Simulation summary

Zn2PdRh (space group P4/mmm, No. 123) by r²SCAN => rhodium 4d occupation number per atom 8.8, band center ε_4d − E_F of occupied Rh states -1.91 eV, palladium 4d occupation number per atom 9.6, band center ε_4d − E_F of occupied Pd states -3.03 eV, zinc 3d occupation number per atom 10, band center ε_3d − E_F of occupied Zn states -6.96 eV
Pd6GaBi (space group P4/mmm) by r²SCAN => palladium 4d occupation number per atom 9.3, band center ε_4d − E_F of occupied Pd states -2.66 eV, gallium 4s occupation number per atom 1.3, band center ε_4s − E_F of occupied Ga states -6.35 eV, gallium 4p occupation number per atom 1.9, band center ε_4p − E_F of occupied Ga states -3.86 eV
MgSrSbBr (space group R-3m, No. 166) by r²SCAN+rVV10 => antimony 5s occupation number per atom 1.8, VBM-referenced center of mass of the occupied Sb 5s partial DOS -8.51 eV, antimony 5p occupation number per atom 5.0, VBM-referenced center of mass of the occupied Sb 5p partial DOS -1.51 eV, bromine 4p occupation number per atom 5.7, VBM-referenced center of mass of the occupied Br 4p partial DOS -3.62 eV
ZnRhNiHf (space group F-43m, No. 216) by r²SCAN => zinc 3d occupation number per atom 9.9, band center ε_3d − E_F of occupied Zn states -7.30 eV
ordered CaNi2Ge0.5Si1.5 (space group P-4m2, No. 115) by r²SCAN => nickel 3d occupation number per atom 8.9, band center ε_3d − E_F of occupied Ni states -2.28 eV, germanium 4s occupation number per atom 1.5, band center ε_4s − E_F of occupied Ge states -9.13 eV, germanium 4p occupation number per atom 3.2, band center ε_4p − E_F of occupied Ge states -3.74 eV
Ru2HfY (space group P4/mmm, No. 123) by r²SCAN => yttrium 4d occupation number per atom 2.2, band center ε_4d − E_F of occupied Y states -2.17 eV, hafnium 5d occupation number per atom 2.8, band center ε_5d − E_F of occupied Hf states -2.16 eV, ruthenium 4d occupation number per atom 7.4, band center ε_4d − E_F of occupied Ru states -1.86 eV
Co9Nb2Y (space group R-3m, No. 166) by r²SCAN => yttrium 4d occupation number per atom 2.4, band center ε_4d − E_F of occupied Y states -2.89 eV, niobium 4d occupation number per atom 4.4, band center ε_4d − E_F of occupied Nb states -2.32 eV, cobalt 3d occupation number per atom 7.7, band center ε_3d − E_F of occupied Co states -2.78 eV
In3PtCa2 (space group P63/mmc, No. 194) by r²SCAN => platinum 5d occupation number per atom 9.1, band center ε_5d − E_F of occupied Pt states -3.18 eV, indium 5s occupation number per atom 1.2, band center ε_5s − E_F of occupied In states -5.93 eV, indium 5p occupation number per atom 2.6, band center ε_5p − E_F of occupied In states -2.84 eV
Ba5Ge2Sb (space group I4/mcm, No. 140) by r²SCAN => antimony 5s occupation number per atom 1.8, band center ε_5s − E_F of occupied Sb states -8.93 eV, antimony 5p occupation number per atom 4.9, band center ε_5p − E_F of occupied Sb states -2.18 eV
C8H10 (space group P21/c) by r²SCAN+rVV10 => carbon 2p occupation number per atom 3.2, VBM-referenced center of mass of the occupied C 2p partial DOS -4.27 eV, hydrogen 1s occupation number per atom 0.7, VBM-referenced center of mass of the occupied H 1s partial DOS -4.67 eV
NaCSO3Cl3·H2O (space group P21/c) by r²SCAN+rVV10 => hydrogen 1s occupation number per atom 0.4, VBM-referenced center of mass of the occupied H 1s partial DOS -6.13 eV, carbon 2p occupation number per atom 2.2, VBM-referenced center of mass of the occupied C 2p partial DOS -5.36 eV, sulfur 3p occupation number per atom 1.6, VBM-referenced center of mass of the occupied S 3p partial DOS -6.28 eV
P2O3F4 (space group Pcca, No. 54) by r²SCAN+rVV10 => phosphorus 3p occupation number per atom 1.1, VBM-referenced center of mass of the occupied P 3p partial DOS -5.56 eV, oxygen 2p occupation number per atom 5.0, VBM-referenced center of mass of the occupied O 2p partial DOS -2.28 eV, fluorine 2p occupation number per atom 5.5, VBM-referenced center of mass of the occupied F 2p partial DOS -4.92 eV
Pd6HfY (space group P4/mmm, No. 123) by r²SCAN => yttrium 4d occupation number per atom 2.0, band center ε_4d − E_F of occupied Y states -2.83 eV, hafnium 5d occupation number per atom 2.7, band center ε_5d − E_F of occupied Hf states -3.22 eV, palladium 4d occupation number per atom 9.3, band center ε_4d − E_F of occupied Pd states -2.95 eV
ErKP4O12 (space group P21, No. 4) by r²SCAN => oxygen 2p occupation number per atom 5.0, VBM-referenced center of mass of the occupied O 2p partial DOS -2.93 eV
CrV3Sb2P6O24 (space group P1, No. 1) by r²SCAN+U => antimony 5p occupation number per atom 1.3, VBM-referenced center of mass of the occupied Sb 5p partial DOS -5.89 eV, phosphorus 3p occupation number per atom 1.0, VBM-referenced center of mass of the occupied P 3p partial DOS -6.74 eV, oxygen 2p occupation number per atom 5.0, VBM-referenced center of mass of the occupied O 2p partial DOS -4.66 eV
C18H14ClN3O3 (space group P-1, No. 2) by r²SCAN+rVV10 => carbon 2p occupation number per atom 2.6, VBM-referenced center of mass of the occupied C 2p partial DOS -5.10 eV, hydrogen 1s occupation number per atom 0.6, VBM-referenced center of mass of the occupied H 1s partial DOS -6.40 eV, oxygen 2p occupation number per atom 4.5, VBM-referenced center of mass of the occupied O 2p partial DOS -4.43 eV